Computed values

Ca8La8Mn7Fe8VO48 (P1)
functional: r2SCAN+U
V/N: 11.3 A^3/atom

1T-hafnium disulphide
functional: optB86b-vdW
barrier height for layer gliding: 2.53 meV Å⁻²

Sc2Tc2C3 (C2/m)
functional: r2SCAN
magnetic moment per atom: 0.00 μB per atom

MnWO4 (P2/c), (010) surface
functional: r2SCAN+rVV10
EA (semi-local DFT): 3.58 eV
depth of the valence band maximum below the vacuum level in semilocal DFT: 5.37 eV